Within PBEsol, Zr3Mg (P63/mmc, No. 194) (remark: doubtful) is found to have a bulk resistivity at room temperature of 111.6 uOhm cm.